Formula & Space group & System & Method & Remark & Substitutional energy [eV] \\
\hline
MoIr7 & Fm-3m & Ni substituting for Ir (next to 10 Ir and 2 Mo), 1 in 28 & r2SCAN meta-GGA & - & 0.47 \\
Sr-Ag-Zn-Al compound Sr$_{2}$Ag$_{3}$ZnAl$_{4}$ & C222 & point defect Li$_{Ag}$ (4-fold site), on 1 of 9 sublattice sites & DFT (PBEsol) & - & 0.44 \\
Cu-Au-Sn compound CuAuSn & I4/mmm & point defect Pd$_{Cu}$, on 1 of 10 sublattice sites & r²SCAN+SOC & doubtful: it includes the strain energy of another functional's geometry & -0.67 \\
ZrTi5C6 & C2/m & B substituting for C (site 1 of 2), 1 in 18 & WC & doubtful: it includes the strain energy of another functional's geometry & 1.05 \\
Cu$_{2}$SnTe$_{3}$ (copper tin telluride) & Cm & point defect Cd$_{Cu}$, on 1 of 10 sublattice sites & PET-OMAD-S (machine-learned potential) & - & -0.29 \\
La-Y-Bi compound LaYBi$_{2}$ & R$\bar{3}$m & point defect Ge$_{Bi}$, on 1 of 14 sublattice sites & DFT (PBEsol) & - & 0.74 \\
Zr-Ir-Pt compound ZrIrPt$_{2}$ & P4/mmm & point defect Hf$_{Zr}$, on 1 of 8 sublattice sites & r2SCAN meta-GGA & - & -0.15 \\
Zr$_{3}$Ti$_{2}$Sb$_{3}$ (zirconium titanium antimonide) & P6$_{3}$/mcm & vanadium substituting for Ti, on 1 of 8 sublattice sites & r²SCAN+rVV10 & - & 0.95 \\
Cu$_{2}$Ba$_{3}$Rb$_{2}$Sb$_{2}$S$_{10}$ & P$\bar{1}$ & point defect Cl$_{S}$ (next to 1 Sb), on 1 of 20 sublattice sites & SevenNet-l3i5 (machine-learned potential) & - & -1.09 \\
SrPSe$_{3}$ & P2$_{1}$/c & point defect Bi$_{Se}$ (site 2 of 3), on 1 of 24 sublattice sites & HSE06 hybrid DFT & - & 2.36 \\
TlCaTeI & - & point defect S$_{I}$ in a sheet, on 1 of 9 sublattice sites & DFT-LDA & doubtful: it includes the strain energy of another functional's geometry & 1.97 \\
tantalum digermanide (TaGe$_{2}$) & P3$_{2}$12 & point defect Bi$_{Ge}$, on 1 of 18 sublattice sites & r2SCAN meta-GGA & - & 2.18 \\
CaWO4 & C2/c & Lu substituting for Ca, 1 in 4 & BEEF-vdW & - & 0.74 \\
La$_{2}$Pt$_{3}$HfGe$_{4}$ (lanthanum platinum hafnium germanide) & C222 & point defect Si$_{Ge}$ (site 1 of 3), on 1 of 12 sublattice sites & HSE06 hybrid DFT & doubtful: it includes the strain energy of another functional's geometry & -0.41 \\
LaYTa2O8 & C2 & Nb substituting for Ta (site 1 of 2), 1 in 4 & DFT-LDA & doubtful: it includes the strain energy of another functional's geometry & 0.49 \\
Heusler FeCo2Ge & Fm-3m & Ti substituting for Co, 1 in 16 & r²SCAN+rVV10 & doubtful: it includes the strain energy of another functional's geometry & 0.30 \\
ordered Cd$_{0.5}$Hg$_{0.25}$Zn$_{0.25}$Te & P$\bar{4}$2m & point defect In$_{Zn}$, on 1 of 4 sublattice sites & SG4 & - & 0.89 \\
Mg2AgInSe4 & Cm & Cu substituting for Ag, 1 in 4 & PET-MAD-S 1.6+D3(BJ) (machine-learned potential) & - & -0.10 \\
ordered Ga$_{0.75}$Al$_{0.25}$Sb & P$\bar{4}$m2 & point defect In$_{Ga}$ (site 1 of 2), on 1 of 12 sublattice sites & HSE06 hybrid DFT & - & 0.17 \\
CaCu$_{2}$O$_{3}$ (calcium copper oxide) & Pmmn & point defect Au$_{Cu}$, on 1 of 16 sublattice sites & PET-OMAD-S (machine-learned potential) & - & 1.37 \\
Pb$_{2}$TiSnO$_{6}$ (lead titanium tin oxide) & R3 & point defect Al$_{Pb}$ (site 2 of 2), on 1 of 8 sublattice sites & HSE06 hybrid DFT & doubtful: it includes the strain energy of another functional's geometry & -1.76 \\
Ti-Pt-Sn compound Ti$_{6}$PtSn & Pm$\bar{3}$ & point defect Zn$_{Pt}$, on 1 of 4 sublattice sites & r2SCAN meta-GGA & - & 2.07 \\
Al5 Mo1 Rh1 W1 & No. 123 & substitutional zinc impurity at the aluminum site (next to 6 Al, 2 Mo, 2 Rh and 2 W), 1 out of 20 & DFT (PBEsol) & - & 0.56 \\
Pd-Au compound PdAu$_{7}$ & Fm$\bar{3}$m & point defect Pt$_{Pd}$, on 1 of 4 sublattice sites & optPBE-vdW & - & 0.39 \\
CaLaAgSi3 & Fmmm & Ga substituting for Si (site 1 of 2), 1 in 12 & DFT (PBEsol) & - & 0.13 \\
Ag2HgGeTe4 & I-4 & Al substituting for Hg, 1 in 4 & r²SCAN+D3(BJ) & - & -0.39 \\
Zn$_{6}$SeTe$_{5}$ & Cm & point defect Au$_{Zn}$ (site 3 of 6), on 1 of 18 sublattice sites & r²SCAN+rVV10 & - & 1.85 \\
ordered Mg$_{0.5}$Zn$_{0.5}$S & Pmn2$_{1}$ & point defect Al$_{Zn}$, on 1 of 16 sublattice sites & r²SCAN+rVV10 & - & 1.30 \\
AlB2-type HfB2 & P6/mmm & F substituting for B, 1 in 16 & WC & doubtful: it includes the strain energy of another functional's geometry & 3.32 \\
LuB$_{2}$C & Pbam & point defect N$_{C}$, on 1 of 8 sublattice sites & MS1 & doubtful: it includes the strain energy of another functional's geometry & -0.63 \\
aluminum (Al) & I4/mmm & point defect Au$_{Al}$, on 1 of 36 sublattice sites & HSE06 hybrid DFT & doubtful: it includes the strain energy of another functional's geometry & -0.51 \\
Mg2Rh & P-62m & In substituting for Mg (12-fold site), 1 in 18 & DFT-LDA & doubtful: it includes the strain energy of another functional's geometry & -0.13 \\